First-principles data

We ran DFT-HSE06 on W replacing Mg in antifluorite Mg2C (1 in 32) (remark: doubtful: the moment doesn't fit the electron count, so bands are partly filled on this k-mesh) and found that its theoretical widest gap near the Fermi level is 1.041 eV, its theoretical gap between filled and empty levels is 0.000 eV, its net spin moment of the cell is 3.25 μB and its largest spin moment on one atom is 1.492 μB.

When an ultrathin sheet of Hf2Pt2S3Se5 is calculated with DFT (LDA), the theoretical widest gap near the Fermi level is 0.502 eV and the theoretical gap between filled and empty levels is 0.502 eV.